Simulation summary

CdInF<sub>3</sub> (space group P4/nmm) was studied in r2SCAN+rVV10, where its ρ<sub>calc</sub> equals 6.24 g/cm^3, its energy above the convex hull of competing phases equals -2 meV/atom and its cohesion energy equals 3.61 eV per atom.

Within r²SCAN, CuNi40IrTe32 (space group Pm) is found to have a ρ<sub>calc</sub> of 7.95 g/cm^3, an energy above the convex hull of competing phases of 21 meV/atom, a cohesion energy of 3.80 eV per atom and a Fermi-level density of states of 0.66 per eV per atom.

SrZr<sub>4</sub>C<sub>3</sub>N<sub>2</sub> (space group R-3m) was studied in r²SCAN, where its ρ<sub>calc</sub> equals 6.28 g/cm^3, its energy above the convex hull of competing phases equals 47 meV/atom, its cohesion energy equals 6.90 eV per atom and its Fermi-level density of states equals 0.12 per eV per atom.

Ba<sub>6</sub>ZrTi<sub>4</sub>TaN<sub>12</sub> (space group P2<sub>1</sub>/m) was studied in r²SCAN, where its ρ<sub>calc</sub> equals 6.11 g/cm^3, its energy above the convex hull of competing phases equals 26 meV/atom, its cohesion energy equals 5.74 eV per atom and its Fermi-level density of states equals 0.15 per eV per atom.

Within r²SCAN, LiCoH<sub>3</sub> (space group Pm-3m) is found to have a ρ<sub>calc</sub> of 3.42 g/cm^3, an energy above the convex hull of competing phases of 18 meV/atom, a cohesion energy of 2.90 eV per atom and a Fermi-level density of states of 0.06 per eV per atom.

Al<sub>2</sub>PI<sub>3</sub> (space group I-42d) was studied in r²SCAN, where its ρ<sub>calc</sub> equals 3.95 g/cm^3, its energy above the convex hull of competing phases equals 60 meV/atom and its cohesion energy equals 3.09 eV per atom.

Pb<sub>5</sub>Hf<sub>4</sub>ZrO<sub>15</sub> (space group R3c) was studied in r²SCAN, where its ρ<sub>calc</sub> equals 9.66 g/cm^3, its energy above the convex hull of competing phases equals 22 meV/atom and its cohesion energy equals 6.26 eV per atom.

Ca<sub>8</sub>Hf<sub>3</sub>GeO<sub>16</sub> (space group P2<sub>1</sub>/m) was studied in HSEsol, where its ρ<sub>calc</sub> equals 5.54 g/cm^3.

Within r²SCAN, La<sub>11</sub>YRu<sub>36</sub>Si<sub>23</sub>C (space group Amm2) is found to have a ρ<sub>calc</sub> of 8.28 g/cm^3, an energy above the convex hull of competing phases of 116 meV/atom, a cohesion energy of 6.06 eV per atom and a Fermi-level density of states of 0.35 per eV per atom.

NdGaO<sub>3</sub> (space group Pnma) was studied in r²SCAN, where its ρ<sub>calc</sub> equals 7.49 g/cm^3 and its energy above the convex hull of competing phases equals 0 meV/atom. In the lab, it shows a density of 7.57 g/cm³ (orthorhombic, single crystal).

Al7Te10 (space group R32) was studied in r2SCAN+rVV10, where its ρ<sub>calc</sub> equals 4.45 g/cm^3, its energy above the convex hull of competing phases equals -5 meV/atom and its cohesion energy equals 3.54 eV per atom.

Within GGA-PBEsol, Ca3Pt2 (space group P4/mbm) is found to have a ρ<sub>calc</sub> of 7.16 g/cm^3, an energy above the convex hull of competing phases of 32 meV/atom and a Fermi-level density of states of 0.21 per eV per atom.

V<sub>2</sub>CN (space group P6<sub>3</sub>/mmc) was studied in r²SCAN, where its ρ<sub>calc</sub> equals 6.09 g/cm^3, its energy above the convex hull of competing phases equals 123 meV/atom, its cohesion energy equals 6.29 eV per atom and its Fermi-level density of states equals 0.54 per eV per atom.

YAlO<sub>3</sub> (space group R-3c) was studied in r²SCAN, where its ρ<sub>calc</sub> equals 5.39 g/cm^3, its energy above the convex hull of competing phases equals 26 meV/atom and its cohesion energy equals 6.86 eV per atom. As measured, YAlO3 (perovskite, Pnma) has a density of 5.37 g/cm³ (single crystal).

CsSc<sub>3</sub>Te<sub>4</sub> (space group P-3m1) was studied in GGA-PBEsol, where its ρ<sub>calc</sub> equals 5.46 g/cm^3, its energy above the convex hull of competing phases equals 7 meV/atom and its Fermi-level density of states equals 0.40 per eV per atom.

NaLi<sub>2</sub>As (space group Fm-3m) was studied in r2SCAN+rVV10, where its ρ<sub>calc</sub> equals 2.87 g/cm^3, its energy above the convex hull of competing phases equals 13 meV/atom and its cohesion energy equals 2.57 eV per atom.

CsSbH<sub>2</sub> (space group Amm2) was studied in r2SCAN+rVV10, where its ρ<sub>calc</sub> equals 4.00 g/cm^3, its energy above the convex hull of competing phases equals 101 meV/atom and its cohesion energy equals 2.27 eV per atom.

Within r²SCAN, Cu<sub>16</sub>Be<sub>16</sub>H (space group I4/mmm) (non-spin-polarized) is found to have a ρ<sub>calc</sub> of 6.23 g/cm^3, a cohesion energy of 3.88 eV per atom and a Fermi-level density of states of 0.229 per eV per atom.

Li<sub>2</sub>Y<sub>2</sub>Ge<sub>3</sub> (space group Cmcm) was studied in r²SCAN, where its ρ<sub>calc</sub> equals 5.08 g/cm^3, its energy above the convex hull of competing phases equals -1 meV/atom, its cohesion energy equals 4.05 eV per atom and its Fermi-level density of states equals 0.20 per eV per atom.

Within r2SCAN+rVV10, Ca<sub>2</sub>Cu<sub>2</sub>Sn<sub>3</sub> (space group Cmcm) is found to have a ρ<sub>calc</sub> of 5.88 g/cm^3, an energy above the convex hull of competing phases of 40 meV/atom, a cohesion energy of 3.73 eV per atom and a Fermi-level density of states of 0.36 per eV per atom.

Within r²SCAN, NbBO<sub>4</sub> (space group I4<sub>1</sub>/amd) is found to have a ρ<sub>calc</sub> of 5.23 g/cm^3, an energy above the convex hull of competing phases of -53 meV/atom and a cohesion energy of 6.80 eV per atom. Experimentally, it has a density of 5.27 g/cm³ (zircon type, X-ray density).

sillimanite (Al<sub>2</sub>SiO<sub>5</sub>) was studied in r²SCAN, where its ρ<sub>calc</sub> equals 3.24 g/cm^3, its energy above the convex hull of competing phases equals -1 meV/atom and its cohesion energy equals 6.46 eV per atom. In the lab, it shows a density of 3241 kg/m³, or 3.241 g/cm³ (sillimanite, single crystal).

half-Heusler TiCoSb (space group F-43m) was studied in GGA-PBEsol, where its ρ<sub>calc</sub> equals 7.71 g/cm^3.

Within r²SCAN, Co<sub>4</sub>OsPt<sub>3</sub> (space group P-6m2) is found to have a ρ<sub>calc</sub> of 15.88 g/cm^3, an energy above the convex hull of competing phases of 159 meV/atom, a cohesion energy of 5.47 eV per atom and a Fermi-level density of states of 0.65 per eV per atom.

Within r2SCAN+rVV10, Tl<sub>2</sub>WO<sub>4</sub> (space group C222<sub>1</sub>) is found to have a ρ<sub>calc</sub> of 8.25 g/cm^3 and a cohesion energy of 5.25 eV per atom. As measured, Tl2WO4 (hexagonal) has a density of 7.854 g/cm³.

Within r²SCAN, Sc<sub>5</sub>Si<sub>3</sub> (space group P6<sub>3</sub>/mcm) is found to have a ρ<sub>calc</sub> of 3.26 g/cm^3, an energy above the convex hull of competing phases of -90 meV/atom, a cohesion energy of 5.08 eV per atom and a Fermi-level density of states of 0.60 per eV per atom. When it is measured, the density is 3.3 g/cm³ (Mn5Si3 type).

MgCdTe<sub>2</sub> (space group R32) was studied in r2SCAN+rVV10, where its ρ<sub>calc</sub> equals 3.84 g/cm^3, its energy above the convex hull of competing phases equals 151 meV/atom and its cohesion energy equals 2.66 eV per atom.

Sr<sub>4</sub>HfTi<sub>3</sub>O<sub>12</sub> (space group I4<sub>1</sub>/a) was studied in HSE, where its ρ<sub>calc</sub> equals 5.85 g/cm^3 and its energy above the convex hull of competing phases equals 12 meV/atom.

Cs<sub>2</sub>W<sub>2</sub>O<sub>7</sub> (space group P2<sub>1</sub>/c) was studied in r²SCAN, where its ρ<sub>calc</sub> equals 6.61 g/cm^3, its energy above the convex hull of competing phases equals 12 meV/atom and its cohesion energy equals 5.75 eV per atom.

Zn<sub>2</sub>OH(OH) (space group Pmn2<sub>1</sub>) was studied in r²SCAN, where its ρ<sub>calc</sub> equals 4.29 g/cm^3, its energy above the convex hull of competing phases equals 52 meV/atom and its cohesion energy equals 3.25 eV per atom.

BiAsTe<sub>3</sub> (space group P2<sub>1</sub>/m) was studied in r2SCAN+rVV10, where its ρ<sub>calc</sub> equals 6.74 g/cm^3, its energy above the convex hull of competing phases equals 56 meV/atom and its cohesion energy equals 2.70 eV per atom.

Within r²SCAN, CaBiZnO2(PO4) (space group Pnma, No. 62) is found to have a ρ<sub>calc</sub> of 5.49 g/cm^3 and a cohesion energy of 4.94 eV per atom.